Calculated properties

N3NbTiZr [P3m1] | MACE-MPA-0 (machine-learned potential) | frequency of the lowest Γ-point optical mode (negative values denote imaginary frequencies): 101.5 cm⁻¹
cubic double perovskite strontium aluminum tantalate | PBEsol | frequency of the lowest Γ-point optical mode (negative values denote imaginary frequencies): -49.04 cm⁻¹ | ⟨ε_∞⟩: 4.386 | polarization-averaged long-wavelength refractive index: 2.094 | birefringence n_∥ − n_⊥ relative to the optic axis: 0.000
As2Ru3 [P-3m1] | SevenNet-0 (machine-learned potential) | frequency of the lowest Γ-point optical mode (negative values denote imaginary frequencies): 60.79 cm⁻¹
MoSSe [P2_1/m] | rVV10 | frequency of the lowest Γ-point optical mode (negative values denote imaginary frequencies): 120.6 cm⁻¹
F6NaRbZr [P312] | PBEsol | frequency of the lowest Γ-point optical mode (negative values denote imaginary frequencies): 62.46 cm⁻¹ | ⟨ε_∞⟩: 1.930 | polarization-averaged long-wavelength refractive index: 1.389 | birefringence n_∥ − n_⊥ relative to the optic axis: -0.016
Ba2HfO6Zr [Fm-3m] | PBEsol | frequency of the lowest Γ-point optical mode (negative values denote imaginary frequencies): -53.55 cm⁻¹
Ca2F6Sr [P-31m] | r2SCAN | frequency of the lowest Γ-point optical mode (negative values denote imaginary frequencies): 63.74 cm⁻¹
MoPd3 [R-3m], sheared by +6.75% between the [1-100] and [11-20] axes | r2SCAN | frequency of the lowest Γ-point optical mode (negative values denote imaginary frequencies): 64.49 cm⁻¹
PtPbBiO6 [P312], +2.4% biaxial strain in the (0001) plane | SevenNet-0 (machine-learned potential) | frequency of the lowest Γ-point optical mode (negative values denote imaginary frequencies): 59.28 cm⁻¹
Nb5Ti [C2/m] | PET-OMat-S (machine-learned potential) | frequency of the lowest Γ-point optical mode (negative values denote imaginary frequencies): 112.0 cm⁻¹
Be2Hg4TeSe5 [Cm], -4.5% biaxial strain in the (001) plane, other dimensions held | PBEsol | frequency of the lowest Γ-point optical mode (negative values denote imaginary frequencies): 19.92 cm⁻¹
AgNb5 [P4/mmm] | r2SCAN | frequency of the lowest Γ-point optical mode (negative values denote imaginary frequencies): 64.81 cm⁻¹